DFT results

## gas-phase dissociation Pt(allyl)2 → Pt(allyl) + allyl
ωB97M-V//ωB97X-D3(BJ) results
remark: not checked against measurements
bond dissociation energy at 0 K: 4.07 eV

## gas-phase dissociation NMe2Pr → CH3NCH2CH2CH3 + CH3, parent molecule: N,N-dimethylpropylamine
PBE0-D3(BJ)//ωB97X-D3(BJ) results
remark: not checked against measurements
bond dissociation energy at 0 K: 3.12 eV